Calculated properties

clean (110) surface of molybdenum, surface Mo atom (bonded to 10 Mo, and to Cl of the adsorbate; level with the adsorbate-free surface's top heavy atom; one of 4 alike) beside reacted BCl3 (split into BCl (on Mo) and 2 × Cl (on Mo)), adsorption density 0.89 nm⁻² / PBEsol ΔSCF on r2SCAN+rVV10 geometries (remark: its lab check passed, but had no case like this; other products may be lower) / Mo 3d5/2 core-electron binding energy (CEBE) from EF on a scale anchored to one measured line 227.74 eV / EB(Mo 3d5/2) − EB(substrate Mo 3d5/2) -0.16 eV